When NaLiI6O16 (P-4) (biaxially strained by -0.8% in the (100) plane) is calculated with PBE (remark: doubtful: the cells may differ in a second way, such as a distortion that only some of them made, so their differences needn't come from the stated change), the mean electron effective mass is 1.32 m_e. When TiPtS4 (P2/m) (constrained to the HfPtS4 lattice) is calculated with TASK (remark: doubtful), the mean electron effective mass is 1.30 m_e. When ZnSc2GeO6 (P-6m2) is calculated with PBEsol, the mean electron effective mass is 0.41 m_e. We ran PBE on double perovskite Sr2AlSbO6 (+0.75% [110] uniaxial strain) and found that its mean electron effective mass is 0.27 m_e. When Pb2HfTiO6 (Amm2) is calculated with PBE (remark: doubtful), the mean electron effective mass is 0.31 m_e. When huntite-type LaFe3B4O12 (biaxially strained by +1.5% in the (0001) plane) is calculated with rSCAN (remark: not the ground state; doubtful), the mean electron effective mass is 6.71 m_e. When Cu2GaAlO4 (C2/m) is calculated with PBE+U, the mean electron effective mass is 0.45 m_e. We ran PBE on Ta2O5 (Pmm2) and found that its mean electron effective mass is 0.57 m_e. When CaBPF10 (P-62m) is calculated with PBE, the mean electron effective mass is 0.78 m_e. We ran PBEsol on AgAuS (Cmcm) and found that its mean electron effective mass is 0.11 m_e. When ordered InP0.6As0.4 (R3m) is calculated with r²SCAN, the mean electron effective mass is 0.05 m_e. We ran GFN1-xTB (tight binding) on PbSi2N4 (Pm) and found that its mean electron effective mass is 1.01 m_e. We ran mBJ on Al2BN3 (P3m1) (at 6 GPa) and found that its mean electron effective mass is 0.41 m_e. We ran rev-vdW-DF2 on Sc3Al2InN6 (P31m) (on the lattice of Ga3Al2InN6) and found that its mean electron effective mass is 0.37 m_e. When Sc2Ti2O7 (C2/m) is calculated with r²SCAN (remark: doubtful), the mean electron effective mass is 3.09 m_e. We ran rSCAN on Mg2CdZn3O6 (Cm) and found that its mean electron effective mass is 0.25 m_e. When LaScB2O6 (R-3) (+1.5% [11-20] uniaxial strain, lateral dimensions fixed) is calculated with r²SCAN (remark: doubtful), the mean electron effective mass is 5.39 m_e. We ran r²SCAN on ordered W0.5Mo0.5O3 (P21) (remark: doubtful) and found that its mean electron effective mass is 0.57 m_e. We ran PBEsol on spinel CdAl2S4 (remark: doubtful: the result may have an error that comes from the set-up or the analysis) and found that its mean electron effective mass is 0.34 m_e. We ran PBE on Ba2SnTiO6 (P4/mmm) (-1% biaxial strain in the (110) plane) (remark: doubtful) and found that its mean electron effective mass is 0.42 m_e. When matlockite-type BaFI (+0.8% [100] uniaxial strain) is calculated with PBEsol+D3(BJ), the mean electron effective mass is 0.45 m_e. We ran PW91 on otavite (CdCO3) and found that its mean electron effective mass is 0.57 m_e. We ran r²SCAN on CsNiCl3-type CsCdBr3 and found that its mean electron effective mass is 0.33 m_e. We ran PBEsol on CaLa2Te4 (I-42d) and found that its mean electron effective mass is 0.41 m_e.